DFT results

compound & symmetry & system & theory & remark & result & expt. \\
\hline
SrZrSe3 (strontium zirconium selenide) & Pnma & temperature: 300 & DFT-HSE06 & - & lattice thermal conductivity along the c axis at room temperature (BTE, HSE06) 0.82 W/mK & - \\
C14Cl2F8 & P21/c & - & r2SCAN+D4 & - & B_0 13 GPa & - \\
Y4ZrSi3 & P-31m & - & DFT-r2SCAN & - & cell volume per atom 23.5 Å^3/atom & - \\
stannite Cu2CdSiTe4 & I-42m & - & DFT-HSE06 & - & minimum vertical separation between the two lowest conduction bands near the CBM (HSE06, up to 5 eV) 0.77 eV & - \\
LaMn2Si2 & I4/mmm & transition: Néel & r2SCAN disordered spins & - & T_N^MFA (disordered-spin method) 821 K & - \\
hexagonal GST & P-3m1 & - & r2SCAN+rVV10 & - & B_0 33 GPa & bulk modulus 44 GPa (trigonal, Birch-Murnaghan fit) \\
BaY2MgO5 & Pnma & carriers: electrons & HSE06 with spin-orbit coupling where it matters, over all directions & - & electron effective mass 1.19 mₑ & - \\
CuInTeS & I212121 & - & DFT-HSE06 & - & total magnetic moment per atom 0.00 Bohr magnetons per atom & - \\
Sn5Se6 & R-3m & - & optB86b-vdW & - & cell volume per atom 26.8 Å^3/atom & - \\
Ti2GaSi3 & Amm2 & (110) surface plane & DFT-r2SCAN & - & surface energy 1.77 J/m2 & - \\
Ho10Pb4C3 & I4/mmm & - & DFT-r2SCAN & - & ρ 10.15 g/cm³; formation energy ΔE_cp relative to the most competing phases -1 meV atom⁻¹; N(E_F) 0.35 per eV per atom & - \\
BaTa2O6 (barium metatantalate) & Fm-3m & - & DFT-r2SCAN & - & total magnetic moment per atom 0.00 Bohr magnetons per atom & - \\
Ca3WO6 (tricalcium tungstate) & R-3 & (01-12) surface plane & r2SCAN+rVV10 & - & surface energy 1.24 J/m2 & - \\
InNb2S4 & Imm2 & - & DFT-r2SCAN & - & ρ 4.58 g/cm³; formation energy ΔE_cp relative to the most competing phases 19 meV atom⁻¹; crystal binding energy relative to isolated atoms 5.01 eV atom⁻¹; N(E_F) 0.36 per eV per atom & - \\
double perovskite Ba2NiMoO6 & - & - & r2SCAN+U & - & phonon mean free path at 50% cumulative lattice thermal conductivity at room temperature (BTE, r2SCAN+U) 32.1 nm; relative weight of four-phonon processes in the scattering of heat-conducting phonons at room temperature (r2SCAN+U Boltzmann transport) 6.9 %; relative increase in r²SCAN+U κ_ph at room temperature with isotope scattering switched off 1.61 % & - \\
Pt2PdSi & Cmcm & - & DFT-r2SCAN & - & total magnetic moment per atom 0.00 Bohr magnetons per atom & - \\
Zr4GaC2 & Cmcm & - & DFT-r2SCAN & - & G-modulus 103 GPa; elastic modulus (E) 254 GPa & - \\
lanthanum hafnate pyrochlore & - & - & r2SCAN+rVV10 & - & ρ 8.00 g/cm³; formation energy ΔE_cp relative to the most competing phases -72 meV atom⁻¹; crystal binding energy relative to isolated atoms 7.70 eV atom⁻¹ & density 7.84 g/cm³ (pyrochlore) \\
MgMo2O5 & Cmcm & - & Boltzmann equation in r2SCAN+U & without scattering by spins & ratio of maximum to minimum directional lattice thermal conductivity at room temperature from the Boltzmann transport equation with r2SCAN+U 1.27; r2SCAN+U BTE phonon thermal conductivity κ_ph in the direction of poorest heat conduction at room temperature 6.06 W/mK; r2SCAN+U direction-averaged lattice thermal conductivity κ_L at room temperature 6.84 W/mK & - \\
Ga5N3S3 & Pmm2 & - & r2SCAN+rVV10 & - & ΔH_f -0.63 eV atom⁻¹ & - \\
Cu2ZnIn2S5 & C2221 & - & DFT-r2SCAN & - & total magnetic moment per atom 0.00 Bohr magnetons per atom & - \\
BaNd2ZnS5 & I4/mcm & (001) surface & DFT-r2SCAN & - & surface energy 0.73 J/m2 & - \\
AgCd2InS4 & Cm & - & r2SCAN+rVV10 & - & ρ 4.85 g/cm³; formation energy ΔE_cp relative to the most competing phases 27 meV atom⁻¹; crystal binding energy relative to isolated atoms 3.24 eV atom⁻¹ & - \\
La2CdGe3 & Pnma & - & DFT-PBEsol & - & B_0 70 GPa & - \\